{"formula": "single Cu atom on freestanding 1H-WSe2 monolayer with two adjacent Se column vacancies (four Se atoms missing)", "xc": "r2SCAN+rVV10", "remark": "not checked against measurements; leaving the opening costs more", "penetration barrier through the sheet from the landing site [eV]": 1.21}